First-principles data

When Ti3CoB2 (Amm2) is calculated with GGA-PBE, the formation energy is -0.65 eV/atom.